DFT results

AM05 gives tetragonal IrO2 (iridium oxide) (#136) a spin contribution to the Ir magnetic moment of 0.00 Bohr magnetons.